Calculated properties

La2Pd4Ga3Si (space group P-4m2) by r2SCAN+SOC → ΔHf -0.9 eV per atom
CoTi7 (space group Pm-3) by DFT-PBEsol → ΔHf 0.0 eV per atom
As5P3 (space group P1), P1 order with 75% unlike pairs by SOGGA (remark: doubtful: it includes the strain energy of another functional's geometry) → ΔHf 0.1 eV per atom
Cd2Ge2PAs3 (space group C2) by r2SCAN+D3(BJ) (remark: doubtful: it includes the strain energy of another functional's geometry) → ΔHf -0.1 eV per atom
C3H9Br2IO (space group C2/c) by DFT-HSE06 → ΔHf -0.3 eV per atom
VSn3S8 (space group P3m1) by rev-vdW-DF2 → ΔHf -0.6 eV per atom
SrPbPBr (space group R3m) by MS0 (remark: doubtful: it includes the strain energy of another functional's geometry) → ΔHf -1.2 eV per atom
SnCo2Mg (space group P4/mmm) by DFT-HSE06 → ΔHf 0.2 eV per atom
Pd2TiZr (space group P4/mmm) by DFT-HSE06 (remark: doubtful: it includes the strain energy of another functional's geometry) → ΔHf -0.7 eV per atom
C8H6CrSe4 (space group P-1) by DFT-HSE06 (remark: doubtful: it includes the strain energy of another functional's geometry) → ΔHf 0.5 eV per atom
Cr3As (space group Pm-3n) by DFT-HSE06 (remark: doubtful: it includes the strain energy of another functional's geometry) → ΔHf 0.7 eV per atom
Al8Cu (space group I4/mmm) by DFT-HSE06 → ΔHf 0.0 eV per atom
Lu2NO (space group R-3m) by DFT-PBEsol → ΔHf -2.5 eV per atom
ZnPd3Lu2Si4 (space group P-4m2) by DFT (LDA) → ΔHf -0.8 eV per atom
TlAlAg2S4 (space group I-4) by PET-OMat-S (machine-learned potential) → ΔHf -0.5 eV per atom
CdRh7 (space group Fm-3m) by DFT-PBEsol → ΔHf 0.1 eV per atom